Calculated properties

Within DFT (r2SCAN), Al2 Cr1 (space group Pnma, no. 62) (non-spin-polarized) is found to have a volume of 14 Å³/atom.
NbFe2Si (space group Fm-3m) was studied in vdW-DF2 (remark: without LO-TO splitting), where its highest zone-center phonon frequency equals 264 cm-1.
Cs2 I5 Sc1 (space group P4/mmm, no. 123) (under uniaxial strain of +1.5% in the [001] direction) was studied in PET-OMat-S (machine-learned potential), where its volume equals 53 Å³/atom.
Be1 Cd4 Se5 (space group I-4, no. 82) was studied in hybrid DFT (HSE06), where its calculated smallest direct gap equals 1.943 eV and its hole mass (harmonic mean over directions) equals 0.304 m_e.
Mn3 S1 Te2 (space group P3m1, no. 156) was studied in DFT-PBEsol, where its net magnetic moment equals 2.4 μB/atom.
Ga1 Sb3 Sn1 Zn1 (space group Imm2, no. 44) was studied in DFT (LDA), where its volume equals 30 Å³/atom.
C3H5N3O8 (space group Cmc2_1, no. 36) was studied in r²SCAN+D3(BJ), where its lowest optical phonon at the zone centre (negative if imaginary) equals 38.40 cm⁻¹.
Within EAM (force field), Fe10CoPd (space group C2/m) (-1% uniaxial strain along [010]) is found to have an energy relative to the unstrained cell of 0.422 meV/atom and a uniaxial stress, positive in tension of -1.123 GPa.
Within DFT (r2SCAN), Ir5Pt3Ni2 (space group Cm) (Cm order with 48% unlike pairs) is found to have a volume of 14 Å³/atom.
Cd1 Cu2 Si1 Te4 (space group Aem2, no. 39) was studied in hybrid DFT (HSE06), where its calculated band gap equals 1.2 eV.
Within r²SCAN+D3(BJ), Pd1 S2 Se4 V2 (space group C2/m, no. 12) is found to have a volume of 19 Å³/atom.
ZrCo2P2 (space group P-3m1) was studied in RPA@r²SCAN, where its formation energy equals -0.9 eV/atom.